First-principles data

compound, system, theory, Zr Bader charge [e], "Q_Bader(ligands, total) [e]", outward displacement of the Zr atom [Å], shortest bond length between the Zr atom and the surface [Å], "Nb(Zr–surface), remaining"
β-ZrF₄(100) surface, "top Zr atom (originally bonded to 6 F) carrying 1 acnac (the surface has 1 F fewer; acnac = 4-iminopent-2-en-2-olate), lateral cell area of 1.54 nm²", r²SCAN+rVV10, 2.81, -0.41, 0.07, 2.08, 5